Calculated properties

Measurements on MgO (phase not stated) find a bulk modulus of 160 GPa (single crystal, adiabatic, Birch-Murnaghan fit, shock-wave Hugoniot).
Q: What does DFT (PBEsol) give for MgO (space group P42/mnm)?
A: The bulk modulus is 111 GPa.

Q: What does SevenNet-l3i5 (machine-learned potential) give for Ti3NbAl2C2 (space group P-3m1, trigonal) (P-3m1 order with 17% unlike pairs)?
A: The bulk modulus is 145 GPa.

Q: What does PET-OMat-S (machine-learned potential) give for Nb3VWC5 (space group R3m)?
A: The bulk modulus is 296 GPa.

Q: What does PET-OMat-S (machine-learned potential) give for Ge5SnN8 (space group I-4)?
A: The bulk modulus is 163 GPa.